Calculated properties

Q: What does DFT (PBEsol) give for wurtzite CdS in P63mc (-1.5% uniaxial strain along [1-100])?
A: The frequency of the lowest Γ-point optical mode (negative values denote imaginary frequencies) is 40.96 1/cm.

Q: What does DFT (r2SCAN) give for Sc2SeTe in R3m?
A: The average volume per atom is 23.1 Å3/atom.

Q: What does mTASK give for KInCl2 in R-3m (remark: doubtful)?
A: The CBM effective mass is 0.84 m_0.

Q: What does DFT (r2SCAN) give for BeHgZn2S4 in R3m (remark: without LO-TO splitting)?
A: The highest optical phonon frequency at Γ is 605 1/cm.